DFT results

FeCr2Te4 (001) in C2/m, #12, outermost layer a half-occupied layer of Cr, subsurface Te by DFT-r2SCAN -> work function 4.7 eV
ThAu2 (10-10) in P6/mmm, #191, outermost layer a half-occupied layer of Au, subsurface Th by DFT-r2SCAN -> work function 3.9 eV
TaNbInC (10-11) in P-6m2, #187, outermost layer In, subsurface Ta and C by DFT-r2SCAN -> work function 4.0 eV
Zr6CO (10-11) in R32, #155, outermost layer a half-occupied layer of Zr, subsurface Zr and O by DFT-r2SCAN -> work function 3.2 eV
Y5Pt2Sb (101) in I4/mcm, #140, outermost layer Y, subsurface Y and Pt by DFT-r2SCAN -> work function 2.8 eV
rhombohedral Y2Co17 (10-11), outermost layer Co, subsurface YCo2 by DFT-r2SCAN -> work function 3.9 eV
CaSc3Rh4 (0001) in R-3m, #166, outermost layer Rh, subsurface Sc and Rh by DFT-r2SCAN -> work function 4.1 eV
ZrCoIrIn (100) in F-43m, #216, outermost layer a half-occupied layer of CoIr, subsurface ZrIn by DFT-r2SCAN -> work function 4.1 eV
Mg2Pd4Ga3 (20-3) in C2/m, #12, outermost layer Ga, subsurface Pd by DFT-r2SCAN -> work function 4.3 eV
CaLa5Y6 (110) in C2/m, #12, outermost layer Y, subsurface La, Y and La by DFT-r2SCAN -> work function 2.9 eV
Hf2Ta2Al3 in P6/mmm, (10-10) surface, ending in half a plane of Hf over 2 Al by DFT-r2SCAN -> work function 4.1 eV
Ir2AuZn3 (110) in Cmmm, #65, outermost layer Zn, subsurface Ir, Zn and Ir by DFT-r2SCAN -> work function 4.5 eV